Formula  System  Method  Remark  Result
C-doped polar orthorhombic HfO₂ (Pca2₁) with C on 3.12% of cation sites  fully relaxed Hf₃₁CO₆₄ supercell, one special quasi-random structure  DFT-PBEsol  -  average clamped static dielectric constant 21.5; long-axis (a) static dielectric constant, strain-clamped 19.6; static dielectric constant along b at fixed strain 22.7; static dielectric constant parallel to the polarization axis c at constant strain 22.3
pristine Ru(0001)  reaction [C5H14NSi]* + Ru(EtCp)(NC4H4) → EtCp* + [C5H14NSi]Ru(NC4H4)* (Ru(EtCp)(NC4H4) = (ethylcyclopentadienyl)(pyrrolyl)ruthenium) at a full inhibitor layer of (dimethylamino)trimethylsilane (bound by SiMe3(NMe2) → SiC5H14N* + ½ H2; 1.9 per nm²), 1.57 nm² supercell, gas pressure 10 Pa  transition-state theory on rev-vdW-DF2//r2SCAN+rVV10  not checked against measurements; from a constrained structure, not a true saddle; the final products' energy is unknown; with estimated vibrations  log10 of the net rate per site in s⁻¹ at 150 °C, ignoring competing reactions -53.4; log10 of the net rate per site in s⁻¹ at 250 °C, ignoring competing reactions -43.3; log10 of the net rate per site in s⁻¹ at 350 °C, ignoring competing reactions -36.4